At the r²SCAN (on a learned potential's structures, which DFT didn't relax again where its forces were small, with any size correction from that potential's own relaxations) level, cuspidine-type Gd₄Ga₂O₉ shows a diffusion barrier of interstitial copper along the most favourable path of 0.742 eV.
At the r²SCAN level, Hf2TiN2 in C2/m shows a volume of 13 A^3/atom.
At the the study of doping limits (r²SCAN+rVV10, against HSE06's band edges) level, MgZn₄Se₅ in P3m1 shows an n-type doping limit (E_CBM − E_F) of -0.04 eV and a p-type doping limit above the VBM of -0.24 eV.
At the r²SCAN+rVV10 level, PtTe₂ in P3̄m1 shows a lowest formation energy of an A_B + B_A antisite defect pair of 2.44 eV.